Calculated properties

r2SCAN+rVV10 predicts that the (001) face of LiPdSn$_4$ in I4/mcm, tetragonal has an E$_{surf}$ of 0.50 J/m^2.
r2SCAN+rVV10 gives the (110) face of KBi$_2$ in Fd$\bar{3}$m, cubic a work function Φ of 3.41 eV.
HSE06 predicts that Tl$_3$Sb$_2$Cl$_9$ in Pnma, orthorhombic has a computed band gap of 3.26 eV.
r2SCAN gives the (331) face of HfOsAs in F$\bar{4}$3m, cubic an E$_{surf}$ of 1.45 J/m^2.
r2SCAN gives the (20$\bar{2}$1) face of Sc$_2$MgO in P6$_3$/mmc, hexagonal an E$_{surf}$ of 1.15 J/m^2.
HSE06 predicts that hexagonal lanthanum oxide in P$\bar{3}$m1, trigonal has a computed E$_g$^dir of 5.42 eV. As measured, La2O3 (C-form, Ia-3) has an optical gap of 5.6 eV (film, onset of strong absorption, UV absorption edge).
r2SCAN gives interstitial F in Sc3ZrN3 in I-43m a single-atom fluorine binding energy in the host of 5.07 eV, a volume change on inserting one F atom of 1.0 Å3 and a M$_{tot}$(host cell + one F atom) − M$_{tot}$(host cell) of 0.00 μB.
r2SCAN+rVV10 predicts that Ba$_2$O in R$\bar{3}$m, rhombohedral (remark: the magnetic order is undecided) has a net spin moment of 0.08 μB/atom.
r2SCAN+D4 gives the (11$\bar{2}$0) face of Sb$_2$TeSe$_2$ in R3m, rhombohedral an E$_{surf}$ of 0.44 J/m^2.
r2SCAN predicts that the point defect O$_{\mathrm{i}}$ in Sr$_2$AuGe$_2$ in C2/m, monoclinic has a single-atom oxygen binding energy in the host of 3.63 eV, a volume change on inserting one O atom of 2.1 Å3 and a M$_{tot}$(host cell + one O atom) − M$_{tot}$(host cell) of 0.00 μB.
HSE06 gives Na$_3$GdI$_3$Br$_3$ in Cm, monoclinic a computed band gap of 4.07 eV.
HSE06 gives Ag2HgSiSe4 in Pmn21 a computed band gap of 1.03 eV.
r2SCAN predicts that Zr$_{26}$PtP$_{27}$ in Fm$\bar{3}$m, cubic has a B$_0$ of 141 GPa.
r2SCAN+rVV10 gives the (231) face of Sc$_2$Nb$_3$Si$_3$ in Amm2, orthorhombic an E$_{surf}$ of 2.27 J/m^2.
r2SCAN gives AgIn$_8$(PF$_6$)$_7$F$_6$ in P1, triclinic a computed band gap of 2.83 eV.
r2SCAN gives Mg$_5$Al$_7$O$_{16}$ in P2/m, monoclinic a formation energy per atom of -3.11 eV per atom.
r2SCAN predicts that the (01$\bar{1}$2) face of Zn$_2$In$_2$O$_5$ in R3m, rhombohedral (remark: may be polar) has an E$_{surf}$ of 1.02 J/m^2.
r2SCAN+rVV10 predicts that KPb$_{31}$Se$_{32}$ in Pm$\bar{3}$m, cubic has a mass density of 8.07 g/cm³, an energy relative to competing phases of 3 meV/atom, an atomisation energy per atom of 3.55 eV per atom and a D(E$_F$) of 0.14 per eV per atom.
derived from a search for surface states (r2SCAN) gives Ba$_2$ZnAs$_2$ in Ibam, orthorhombic a surface-to-bulk band gap ratio (semilocal DFT) of 93 %.
LDA gives the (100) face of Pd$_5$Al$_2$Si in Pbam, orthorhombic a work function Φ of 4.74 eV.
r2SCAN+rVV10 gives orthorhombic zinc germanium nitride in Pna2$_1$, orthorhombic a G-modulus of 103 GPa and a Young's modulus of 262 GPa.
r2SCAN+rVV10 predicts that Ag$_8$Hg$_3$Ge$_4$MoTe$_8$S$_8$ in P1, triclinic has a net spin moment of 0.00 μB/atom.
r2SCAN gives LiMgF$_3$ in R3c, rhombohedral a B$_0$ of 83 GPa.
r2SCAN predicts that a neutral O vacancy in Pb4ZnTiNb2O12 in Pm (O-rich) has an E$_f$ of 3.73 eV.
HSE06 predicts that NdCoH$_6$ in R$\bar{3}$m, rhombohedral (remark: 4f levels left out) has a computed band gap of 2.70 eV.
HSE06 with spin-orbit coupling where it matters, averaged at 300 K, over all directions predicts that Tl$_2$Hg$_3$Te$_4$ in C2/c, monoclinic has a HSE06 mean hole effective mass m$_h$* of 0.41 m0.
r2SCAN predicts that A15 Ta$_3$Au in Pm$\bar{3}$n, cubic has a G-modulus of 83 GPa and a Young's modulus of 220 GPa.
an optimally tuned hybrid with spin-orbit coupling predicts that GaSiTe in R$\bar{3}$m, rhombohedral has a computed band gap of 1.53 eV.
a hydrogen-like model (on r2SCAN's band mass) predicts that the point defect Na$_{\mathrm{i}}$ in ordered CdGeAs$_{0.5}$P$_{1.5}$ in C2, monoclinic (remark: a hydrogen-like estimate) has a donor ionization energy of 0.01 eV and a depth of the defect's deepest level from the nearer band edge of 0.01 eV.
r2SCAN predicts that Na$_2$Mg$_2$C$_{12}$O$_{12}$·2H$_2$O in P2$_1$/c, monoclinic has a G-modulus of 24 GPa and a Young's modulus of 62 GPa.
r2SCAN predicts that W$_{17}$O$_{47}$ in P2/m, monoclinic has a computed band gap of 0.00 eV.
r2SCAN+D4 predicts that YTe$_2$S in Cmcm, orthorhombic has a mass density of 5.80 g/cm³, an energy relative to competing phases of 94 meV/atom and a D(E$_F$) of 0.15 per eV per atom.